Calculated properties

crystal & symmetry & case & method & result \\
\hline
MoPd2 & I4/mmm & neutral O interstitial, 27-atom cell, Pd-rich & PBEsol & defect formation enthalpy ΔHf -0.49 eV \\
Si3As4 & #215 & neutral As vacancy (V_As), 28-atom cell & r²SCAN & theoretical electronic gap between occupied and empty levels 0.000 eV \\